CaLaCo4Zn6 [Cmmm] was studied in r2SCAN meta-GGA, where its theoretical density equals 7.00 g/cm³, its E_compound − E_competing phases equals 146 meV per atom, its cohesive energy Ec equals 2.90 eV per atom and its D(EF) equals 0.43 per eV per atom.
Within r2SCAN+rVV10, Rb2HgF4 [I4/mmm] is found to have a theoretical density of 5.26 g/cm³, an E_compound − E_competing phases of 12 meV per atom and a cohesive energy Ec of 3.26 eV per atom.
Within r2SCAN+rVV10, GeAs2 [Pbam] is found to have a theoretical density of 5.13 g/cm³, an E_compound − E_competing phases of -22 meV per atom and a cohesive energy Ec of 3.45 eV per atom.
ZrNi4As2 [P4_2/mnm] was studied in r2SCAN meta-GGA, where its theoretical density equals 8.58 g/cm³, its E_compound − E_competing phases equals -15 meV per atom, its cohesive energy Ec equals 4.86 eV per atom and its D(EF) equals 0.74 per eV per atom.
MgZrNi [Fmmm] was studied in r2SCAN meta-GGA, where its theoretical density equals 5.42 g/cm³, its E_compound − E_competing phases equals 133 meV per atom, its cohesive energy Ec equals 4.19 eV per atom and its D(EF) equals 0.81 per eV per atom.
Within r2SCAN+rVV10, BiHgO2I [C2/c] is found to have a theoretical density of 8.36 g/cm³, an E_compound − E_competing phases of 28 meV per atom and a cohesive energy Ec of 2.93 eV per atom.
B2O3 [I2_13] was studied in r2SCAN meta-GGA, where its theoretical density equals 1.49 g/cm³, its E_compound − E_competing phases equals 47 meV per atom and its cohesive energy Ec equals 6.68 eV per atom. In experiments on B2O3 (amorphous), the density is 1.85 g/cm³ (annealed glass). In experiments on B2O3 (phase not stated), the cohesive energy is 754.43 kcal/mol (single crystal, atomization enthalpy at 298.15 K).
Within r2SCAN+rVV10, KPt2ScTe6 [P-31m] is found to have a theoretical density of 6.17 g/cm³ and a cohesive energy Ec of 3.96 eV per atom.
KYS2 [R-3m] was studied in DFT (PBE), where its theoretical density equals 3.05 g/cm³, its E_compound − E_competing phases equals -186 meV per atom and its cohesive energy Ec equals 4.71 eV per atom.
Within r2SCAN+rVV10, CsFeSe2 [I-4m2] is found to have a theoretical density of 5.03 g/cm³, an E_compound − E_competing phases of 109 meV per atom and a cohesive energy Ec of 3.64 eV per atom.
Within r2SCAN meta-GGA, ScNi4As2 [P4_2/mnm] is found to have a theoretical density of 7.75 g/cm³, an E_compound − E_competing phases of -31 meV per atom, a cohesive energy Ec of 4.66 eV per atom and a D(EF) of 0.62 per eV per atom.
Within r2SCAN+rVV10, orthorhombic CuGeO3 [Pmma] is found to have a theoretical density of 5.23 g/cm³ and a cohesive energy Ec of 4.75 eV per atom. Measurements on it find a density of 5.11 g/cm³.